{"formula": "ZrVS2Se2", "sg": "P-6m2", "xc": "rMS-RPBEl", "remark": "doubtful: it includes the strain energy of another functional's geometry", "formation energy per atom [eV atom⁻¹]": -0.85}
{"formula": "CoAu5Al2Bi2", "sg": "No. 156", "xc": "WC", "remark": "doubtful: it includes the strain energy of another functional's geometry", "formation energy per atom [eV atom⁻¹]": 0.08}